Relaxed structures from a DFT study of these cases:
- F on N's site with added H near the interface of Si3N4 on the polar faces of GaN
- F on N's site near the interface of Si3N4 on the polar faces of GaN

They can include metastable forms and reference structures, such as a clean host or a free molecule. Learned potentials proposed many of the starting structures, and made any amorphous part.

A periodic cell (FGa75H22N145Si50, charge +1), relaxed in HSE06:
293
Lattice="11.4786 0 0 -0.4415 11.4701 0 -0.2932 -0.2245 23.9293" pbc="T T T"
H 7.224 10.273 0.025
N 10.143 1.239 0.441
N 0.013 6.632 0.537
N 9.17 4.411 0.683
N 4.289 11.116 0.744
N 1.664 0.443 0.845
N 6.981 1.972 0.818
N 3.825 2.727 0.824
N 0.75 3.573 0.829
N 6.118 4.991 0.762
N 2.118 8.859 0.779
N 10.507 9.641 0.776
N 3.045 5.785 0.904
N 8.284 7.364 0.94
N 5.246 8.088 0.897
N 7.396 10.399 1.012
Ga 8.727 2.505 1.24
Ga 0.383 1.69 1.347
Ga 10.12 7.844 1.341
Ga 9.208 10.98 1.306
Ga 6.511 0.274 1.428
Ga 3.354 0.917 1.427
Ga 5.674 3.178 1.395
Ga 10.938 4.88 1.406
Ga 4.745 6.265 1.406
Ga 1.76 7.038 1.351
Ga 3.865 9.364 1.392
Ga 0.809 10.193 1.361
Ga 2.566 4.085 1.457
Ga 7.834 5.562 1.455
Ga 6.981 8.619 1.571
N 0.333 1.751 3.328
N 8.783 2.508 3.266
N 10.954 4.837 3.331
N 1.679 7.099 3.345
N 10.089 7.849 3.308
N 3.828 9.425 3.297
N 0.775 10.138 3.34
N 9.191 10.939 3.296
N 6.514 0.192 3.391
N 3.447 0.972 3.384
N 5.638 3.266 3.362
N 2.555 4.013 3.407
N 7.862 5.551 3.384
N 4.806 6.34 3.417
N 6.958 8.608 3.502
Ga 7.001 1.993 3.938
Ga 5.133 8.155 3.909
Ga 1.659 0.461 3.963
Ga 10.075 1.24 3.979
Ga 3.886 2.745 4.017
Ga 0.787 3.513 3.985
Ga 9.203 4.265 3.978
Ga 6.098 5.023 4.021
Ga 3.009 5.814 3.963
Ga -0.062 6.601 4.006
Ga 8.345 7.327 4.018
Ga 2.078 8.882 3.983
Ga 10.504 9.651 3.966
Ga 7.434 10.432 3.999
Ga 4.311 11.183 4.013
H 4.589 8.624 5.451
N 1.672 0.461 5.946
N 10.09 1.22 5.947
N 7.024 1.929 5.917
N 0.803 3.504 5.944
N 9.223 4.256 5.932
N 3.044 5.805 5.945
N 2.047 8.889 5.943
N 10.502 9.645 5.932
N 3.895 2.753 5.973
N 6.155 4.913 5.96
N -0.019 6.556 5.954
N 8.456 7.299 5.957
N 7.448 10.387 5.96
N 4.318 11.215 5.969
F 5.85 7.503 6.35
Ga 6.549 0.178 6.604
Ga 3.416 0.994 6.617
Ga 0.37 1.732 6.619
Ga 8.762 2.48 6.586
Ga 5.693 3.147 6.593
Ga 2.55 4.002 6.601
Ga 10.982 4.778 6.593
Ga 7.902 5.525 6.575
Ga 1.733 7.085 6.598
Ga 10.191 7.853 6.606
Ga 3.74 9.5 6.572
Ga 0.761 10.172 6.617
Ga 9.226 10.931 6.616
Ga 4.769 5.965 6.711
Ga 7.334 8.645 6.692
N 8.761 2.482 8.538
N 5.673 3.206 8.544
N 10.998 4.779 8.543
N 7.885 5.55 8.509
N 1.733 7.072 8.534
N 3.915 9.325 8.478
N 6.556 0.171 8.559
N 3.449 0.948 8.569
N 0.391 1.718 8.59
N 2.579 4.002 8.556
N 4.788 6.229 8.588
N 10.131 7.891 8.555
N 7.048 8.624 8.564
N 0.823 10.137 8.584
N 9.222 10.9 8.573
Ga 9.216 4.282 9.137
Ga 5.257 8.051 9.109
Ga 10.093 1.22 9.204
Ga 7.001 1.956 9.2
Ga 3.901 2.731 9.225
Ga 0.834 3.499 9.249
Ga 6.156 4.97 9.198
Ga 3 5.774 9.235
Ga -0.039 6.584 9.151
Ga 8.372 7.319 9.16
Ga 2.141 8.843 9.213
Ga 7.461 10.404 9.23
Ga 4.328 11.122 9.169
Ga 1.708 0.431 9.281
Ga 10.556 9.669 9.299
N 5.255 8.027 11.047
N 10.068 1.23 11.139
N 9.207 4.326 11.057
N 6.153 4.959 11.13
N -0.051 6.62 11.065
N 8.357 7.356 11.057
N 4.287 11.066 11.099
N 1.718 0.411 11.25
N 6.998 1.945 11.161
N 3.901 2.74 11.173
N 0.834 3.515 11.238
N 3.008 5.787 11.162
N 2.156 8.819 11.164
N 7.437 10.385 11.181
N 10.56 9.73 11.322
Ga 6.476 0.144 11.729
Ga 8.78 2.551 11.708
Ga 10.968 4.853 11.666
Ga 7.882 5.603 11.739
Ga 4.806 6.235 11.71
Ga 10.104 7.884 11.748
Ga 7.003 8.569 11.707
Ga 3.941 9.257 11.745
Ga 5.668 3.192 11.795
Ga 1.68 7.041 11.828
Ga 3.489 0.94 11.857
Ga 0.36 1.697 11.85
Ga 2.609 4.034 11.937
Ga 9.136 10.993 11.891
Ga 0.939 10.093 12.01
H 3.71 1.078 13.434
H 0.224 1.501 13.392
N 6.109 0.013 13.559
N 8.952 2.943 13.555
N 10.803 5.188 13.595
N 8.09 5.76 13.645
N 5.021 6.084 13.602
N 9.997 7.805 13.637
N 6.983 8.26 13.591
N 1.399 7.127 13.742
N 4.063 8.665 13.731
N 2.951 4.271 13.804
N 9.034 -0.01 13.943
N 5.579 3.117 13.88
H -0.011 4.525 14.021
N 1.57 9.809 13.952
H 6.548 3.375 14.097
Si 9.162 4.561 14.092
H 4.271 9.598 14.114
Si 8.402 7.404 14.157
Si 5.498 7.592 14.197
Si -0.218 6.827 14.274
Si 4.553 4.637 14.366
H 0.464 2.645 14.476
Si 2.385 8.333 14.481
H 9.33 10.968 14.5
Si 5.624 1.335 14.606
Si 6.967 11.175 14.627
Si 8.851 1.711 14.721
N 0.56 3.393 15.163
N 7.274 1.368 15.295
Si 2.18 3.908 15.279
Si 0.904 10.593 15.25
N 1.533 0.799 15.507
N 10.681 10.645 15.673
N 3.374 2.742 15.849
N 9.211 4.312 15.754
N 4.667 0.469 15.909
N 10.114 1.831 15.911
N 5.694 7.643 15.904
N 8.467 7.851 15.858
N 6.591 10.169 15.927
N -0.392 6.78 16.018
N 4.702 4.833 16.092
Si 10.624 3.454 16.182
N 2.81 8.041 16.165
Si -0.086 0.799 16.283
Si 3.028 1.18 16.282
H 9.046 5.097 16.368
N 1.947 5.255 16.403
Si 7.038 8.583 16.439
Si 9.804 7.578 16.9
Si 4.379 7.928 16.9
N 1.291 10.02 16.887
Si 5.276 10.864 16.921
Si 4.534 3.344 16.989
H 6.419 2.059 17.07
Si 3.442 5.398 17.203
Si 0.492 5.748 17.16
Si -0.36 10.192 17.294
N 4.248 9.576 17.521
N 11.072 4.213 17.62
Si 2.514 9.162 17.596
N 5.69 2.358 17.72
H 6.808 6.05 17.844
N 2.585 1.362 17.923
N 10.303 8.911 17.934
N -0.138 0.308 18.001
N 9.398 6.43 18.092
N 4.06 6.702 18.1
N 6.847 0.121 18.171
N 3.497 4.009 18.203
N 7.083 8.767 18.151
H 2.036 0.624 18.334
N 0.6 6.748 18.59
H 8.745 2.145 18.665
Si 7.927 5.992 18.8
Si 2.668 2.736 18.934
Si 7.369 10.361 18.873
Si 5.906 1.28 19.149
N 9.653 2.209 19.114
Si 10.062 3.892 19.055
N 8.356 4.428 19.345
N 2.108 8.849 19.328
Si 10.366 0.684 19.413
Si 10.564 6.516 19.378
N 8.978 10.673 19.493
Si 10.107 9.299 19.633
Si 6.499 8.126 19.714
Si 4.273 6.282 19.821
N 4.977 -0.062 19.944
Si 1.601 7.27 19.935
N 1.298 3.037 19.964
N 3.812 2.302 20.113
N 10.928 4.983 20.081
N 5.426 4.909 20.178
N 7.493 6.862 20.249
N 2.562 5.867 20.271
N 9.89 7.779 20.319
N 4.892 7.93 20.266
N 6.638 9.756 20.311
N 6.394 2.483 20.365
Si 7.106 4.049 20.436
N 2.135 0.327 20.494
Si 1.125 4.665 20.61
N -0.027 9.892 20.583
Si 1.716 10.071 20.564
Si 3.768 0.74 20.782
Si 4.893 3.369 20.751
Si 4.781 9.744 20.789
Si 1.127 1.607 21.045
N 10.987 0.94 21.134
H -0.386 10.703 21.1
N 0.69 7.368 21.55
Si 8.683 7.378 21.467
H 0.145 8.228 21.496
N 3.139 9.898 21.655
Si 7.258 10.097 21.908
N 8.365 0.282 22.144
N 7.354 4.307 22.176
N 0.769 4.836 22.322
N 8.189 8.744 22.327
N 4.509 3.644 22.409
N 9.534 6.031 22.362
N 5.528 10.156 22.392
H 7.558 0.832 22.451
N 4.069 0.955 22.456
Si 9.8 1.262 22.491
N 1.666 2.308 22.532
N 10.112 3.037 22.523
H 5.482 6.13 22.567
Si -0.179 6.237 22.633
Si 8.96 4.401 22.833
Si 5.777 4.729 22.931
Si 4.051 10.848 22.926
Si 3.416 2.417 23.029
Si 0.369 3.357 23.033
H 1.843 8.615 23.687
H 10.127 9.394 23.687
H 5.028 7.892 23.809
H 7.936 7.306 23.86

A periodic cell (FGa75H22N145Si50, net moment 1 μB), relaxed in HSE06:
293
Lattice="11.4786 0 0 -0.4415 11.4701 0 -0.2932 -0.2245 23.9293" pbc="T T T"
H 7.22 10.269 0.018
N 10.145 1.236 0.427
N 0.015 6.634 0.526
N 9.169 4.412 0.674
N 4.287 11.115 0.739
N 1.665 0.441 0.831
N 6.979 1.971 0.801
N 3.823 2.727 0.82
N 0.749 3.573 0.823
N 6.118 4.989 0.758
N 2.119 8.859 0.773
N 10.507 9.639 0.767
N 3.046 5.785 0.891
N 8.283 7.365 0.933
N 5.245 8.086 0.889
N 7.394 10.398 1.004
Ga 8.726 2.503 1.24
Ga 0.382 1.688 1.344
Ga 1.761 7.037 1.349
Ga 10.121 7.843 1.34
Ga 9.209 10.979 1.304
Ga 6.512 0.276 1.428
Ga 3.352 0.916 1.427
Ga 5.675 3.175 1.397
Ga 10.936 4.88 1.405
Ga 4.743 6.265 1.408
Ga 3.864 9.363 1.389
Ga 0.807 10.193 1.359
Ga 2.565 4.087 1.456
Ga 7.835 5.563 1.455
Ga 6.979 8.618 1.571
N 0.334 1.75 3.322
N 8.78 2.508 3.259
N 10.953 4.836 3.328
N 1.679 7.098 3.339
N 10.088 7.849 3.304
N 3.827 9.426 3.291
N 0.774 10.138 3.335
N 9.191 10.939 3.289
N 6.513 0.193 3.386
N 3.446 0.972 3.379
N 5.638 3.265 3.358
N 2.555 4.013 3.402
N 7.861 5.552 3.381
N 4.805 6.34 3.413
N 6.955 8.608 3.498
Ga 7.002 1.993 3.943
Ga 5.13 8.156 3.909
Ga 1.658 0.46 3.965
Ga 10.073 1.24 3.977
Ga 3.885 2.745 4.018
Ga 0.785 3.512 3.987
Ga 9.203 4.264 3.979
Ga 6.098 5.024 4.023
Ga 3.007 5.814 3.967
Ga -0.063 6.6 4.004
Ga 8.344 7.328 4.02
Ga 2.077 8.881 3.981
Ga 10.503 9.651 3.966
Ga 7.435 10.433 4
Ga 4.311 11.183 4.011
H 4.59 8.621 5.442
N 1.674 0.461 5.945
N 10.091 1.219 5.945
N 7.024 1.93 5.92
N 0.806 3.503 5.945
N 9.225 4.255 5.933
N 3.045 5.805 5.946
N 2.051 8.886 5.941
N 10.506 9.643 5.932
N 3.897 2.751 5.973
N 6.155 4.914 5.962
N -0.018 6.555 5.953
N 8.454 7.297 5.957
N 7.448 10.387 5.96
N 4.32 11.212 5.966
F 5.844 7.507 6.367
Ga 6.551 0.177 6.607
Ga 3.417 0.992 6.618
Ga 0.371 1.73 6.621
Ga 8.764 2.478 6.587
Ga 5.694 3.148 6.596
Ga 2.552 4.001 6.604
Ga 10.983 4.777 6.594
Ga 7.904 5.524 6.578
Ga 1.733 7.084 6.599
Ga 10.19 7.851 6.606
Ga 3.742 9.5 6.573
Ga 0.764 10.172 6.619
Ga 9.227 10.93 6.616
Ga 4.768 5.964 6.716
Ga 7.336 8.646 6.696
N 8.761 2.482 8.543
N 11 4.779 8.548
N 7.885 5.55 8.515
N 1.734 7.072 8.538
N 3.917 9.325 8.482
N 6.556 0.17 8.565
N 3.45 0.948 8.573
N 0.392 1.717 8.595
N 5.673 3.206 8.55
N 2.58 4.002 8.563
N 4.788 6.229 8.596
N 10.132 7.89 8.557
N 7.049 8.624 8.572
N 0.826 10.138 8.589
N 9.224 10.9 8.578
Ga 9.217 4.281 9.138
Ga 5.259 8.052 9.112
Ga 10.095 1.22 9.206
Ga 7.002 1.955 9.202
Ga 3.901 2.731 9.227
Ga 6.156 4.97 9.2
Ga 3 5.774 9.237
Ga -0.038 6.584 9.152
Ga 8.374 7.319 9.162
Ga 2.142 8.843 9.215
Ga 7.463 10.404 9.232
Ga 4.329 11.122 9.171
Ga 1.709 0.432 9.286
Ga 0.834 3.498 9.251
Ga 10.558 9.668 9.298
N 10.07 1.23 11.146
N 9.208 4.326 11.063
N 6.155 4.959 11.137
N -0.049 6.62 11.07
N 8.359 7.355 11.063
N 5.257 8.027 11.054
N 4.288 11.067 11.106
N 7 1.944 11.168
N 3.903 2.741 11.18
N 0.836 3.515 11.246
N 3.009 5.787 11.168
N 2.159 8.818 11.171
N 7.44 10.384 11.187
N 1.725 0.414 11.263
N 10.565 9.73 11.328
Ga 6.479 0.143 11.729
Ga 8.782 2.55 11.71
Ga 10.969 4.853 11.665
Ga 7.884 5.602 11.74
Ga 4.808 6.235 11.71
Ga 10.106 7.887 11.747
Ga 7.006 8.569 11.708
Ga 3.943 9.257 11.745
Ga 5.671 3.194 11.794
Ga 1.681 7.042 11.829
Ga 3.496 0.943 11.862
Ga 0.361 1.698 11.855
Ga 2.609 4.034 11.936
Ga 9.142 10.99 11.889
Ga 0.94 10.093 12.009
H 3.749 1.097 13.446
H 0.222 1.516 13.4
N 6.107 0.008 13.562
N 8.95 2.943 13.561
N 10.802 5.189 13.599
N 5.021 6.084 13.606
N 9.998 7.805 13.64
N 6.983 8.26 13.597
N 8.089 5.761 13.651
N 1.4 7.127 13.748
N 4.064 8.661 13.74
N 2.95 4.272 13.809
N 5.576 3.119 13.886
N 9.027 -0.003 13.959
H -0.011 4.527 14.022
N 1.578 9.808 13.962
H 6.545 3.373 14.104
Si 9.162 4.561 14.093
H 4.272 9.597 14.118
Si 8.402 7.404 14.157
Si 5.498 7.591 14.198
Si -0.218 6.827 14.274
Si 4.552 4.636 14.365
H 0.458 2.649 14.473
Si 2.387 8.331 14.485
H 9.323 10.971 14.508
Si 5.608 1.332 14.596
Si 6.961 11.18 14.632
Si 8.843 1.711 14.727
N 0.56 3.39 15.168
N 7.261 1.372 15.297
Si 2.179 3.907 15.28
Si 0.906 10.592 15.254
N 1.531 0.798 15.508
N 10.683 10.643 15.676
N 9.21 4.313 15.758
N 4.66 0.464 15.911
N 10.109 1.831 15.917
N 3.372 2.74 15.852
N 5.695 7.641 15.908
N 8.468 7.854 15.86
N 6.586 10.169 15.93
N -0.392 6.78 16.02
N 4.701 4.832 16.093
Si 10.621 3.453 16.183
N 2.809 8.037 16.173
Si -0.088 0.8 16.28
Si 3.026 1.178 16.283
H 9.052 5.102 16.369
N 1.947 5.254 16.406
Si 7.037 8.584 16.438
Si 9.805 7.58 16.9
Si 4.38 7.927 16.902
N 1.293 10.024 16.894
Si 5.273 10.863 16.921
Si 4.533 3.343 16.987
H 6.412 2.052 17.061
Si 3.442 5.397 17.203
Si 0.491 5.748 17.16
Si -0.358 10.194 17.296
N 4.248 9.574 17.525
N 11.071 4.214 17.62
Si 2.514 9.16 17.598
N 5.689 2.356 17.717
H 6.81 6.051 17.841
N 2.583 1.362 17.923
N 10.305 8.912 17.935
N -0.139 0.31 18
N 9.399 6.431 18.092
N 4.062 6.7 18.102
N 6.847 0.121 18.17
N 3.497 4.009 18.203
N 7.084 8.768 18.151
H 2.034 0.624 18.335
N 0.6 6.747 18.589
H 8.745 2.146 18.656
Si 7.927 5.994 18.798
Si 2.668 2.736 18.933
Si 7.368 10.362 18.872
Si 5.904 1.281 19.146
N 9.65 2.21 19.11
Si 10.06 3.893 19.053
N 8.354 4.429 19.341
N 2.108 8.848 19.328
Si 10.365 0.686 19.411
Si 10.564 6.517 19.378
N 8.977 10.675 19.49
Si 10.106 9.301 19.633
Si 6.499 8.127 19.714
Si 4.274 6.281 19.821
N 4.975 -0.061 19.939
Si 1.601 7.269 19.934
N 1.297 3.038 19.959
N 3.812 2.301 20.109
N 10.927 4.983 20.078
N 5.425 4.909 20.172
N 7.493 6.862 20.246
N 2.563 5.866 20.269
N 9.889 7.78 20.317
N 4.893 7.929 20.265
N 6.636 9.757 20.308
N 6.393 2.484 20.36
Si 7.105 4.05 20.434
N 2.134 0.326 20.49
Si 1.124 4.663 20.608
N -0.028 9.893 20.581
Si 1.716 10.071 20.563
Si 4.892 3.369 20.749
Si 3.767 0.74 20.78
Si 4.78 9.746 20.787
Si 1.126 1.607 21.041
N 10.987 0.94 21.126
H -0.385 10.706 21.096
N 0.69 7.366 21.543
Si 8.683 7.378 21.466
H 0.147 8.227 21.492
N 3.138 9.899 21.651
Si 7.257 10.1 21.905
N 8.363 0.285 22.136
N 7.353 4.307 22.17
N 0.768 4.835 22.316
N 8.187 8.747 22.318
N 4.508 3.644 22.404
N 9.533 6.031 22.354
N 5.526 10.16 22.386
H 7.56 0.83 22.466
N 4.068 0.956 22.451
Si 9.802 1.261 22.492
N 1.667 2.31 22.525
N 10.112 3.038 22.513
H 5.483 6.125 22.56
Si -0.179 6.238 22.633
Si 8.959 4.401 22.83
Si 5.777 4.727 22.933
Si 4.049 10.85 22.927
Si 3.415 2.417 23.028
Si 0.368 3.357 23.031
H 1.843 8.615 23.682
H 10.13 9.394 23.678
H 5.027 7.888 23.801
H 7.932 7.304 23.853
